Computed values

At the r2SCAN meta-GGA level, Mg₃CdO₄ (Cmmm, #65) shows a volume per atom of 10 A^3/atom.
According to r2SCAN+SOC, V₇Rh (Im3̄m, #229) has a volume per atom of 13 A^3/atom.
At the PET-OMAD-S (machine-learned potential) level, Sn₇S₃Se₄ (R3m, #160) shows a volume per atom of 25 A^3/atom.
According to GGA-PBEsol, Mg₄ZnO₅ (I4/m, #87) has a volume per atom of 9 A^3/atom.